DFT results

1. cubic Li3TlTiS4 in P-43m, magnesium at the lithium position (Mg(Li)): r2SCAN+rVV10 with HSE06 band edges trap level Et − Ev (+/0) 2.77 eV, trap depth Ec − Et (+/0) 0.83 eV
2. 4H-ZnS in P63mc, P on S's site, site 2a at 0 0 0.19: r2SCAN with HSE06 band edges trap level Et − Ev (2+/+) 0.11 eV, trap depth Ec − Et (2+/+) 3.29 eV, trap level Et − Ev (0/-) 0.96 eV, trap depth Ec − Et (0/-) 2.44 eV; vs lab value: ZnS (phase not stated): defect level above the valence band 550 meV (for P, acceptor)
3. ZnSiAsP in I212121, C on As's site: DD-RSH-CAM trap level Et − Ev (0/-) 0.04 eV, trap depth Ec − Et (0/-) 1.81 eV
4. monoclinic TaVO5 in P21/c, vanadium on the tantalum site, at (0.06, 0.25, 0.36) on a 4e lattice site: r2SCAN with HSE06 band edges trap level Et − Ev (0/-) 2.60 eV, trap depth Ec − Et (0/-) 1.00 eV, trap level Et − Ev (-/2-) 3.01 eV, trap depth Ec − Et (-/2-) 0.59 eV
5. tetragonal NdBi2O4I in P4/mmm, bismuth on the neodymium site (Bi(Nd)): DD-RSH-CAM (remark: further charges may be stable; 4f levels left out) trap level Et − Ev (2+/0) 0.10 eV, trap depth Ec − Et (2+/0) 2.35 eV
6. Pd3P2S8 in P-3m1, Gd on Pd's site: DFT-HSE06 (remark: further charges may be stable; 4f levels left out) trap level Et − Ev (+/0) 2.20 eV, trap depth Ec − Et (+/0) 0.39 eV
7. triclinic CaGeO3 in P-1, antimony at the germanium position (Sb(Ge)), site multiplicity 2, Wyckoff letter i, coordinates 0.15, 0.91, 0.22: DD-RSH-CAM (remark: further charges may be stable) trap level Et − Ev (+/-) 5.33 eV, trap depth Ec − Et (+/-) 1.94 eV
8. monoclinic Ga4SiO8 in C2/m, hydrogen interstitial defect (H(i)): r2SCAN with HSE06 band edges (remark: further charges may be stable) trap level Et − Ev (+/-) 3.58 eV, trap depth Ec − Et (+/-) 1.01 eV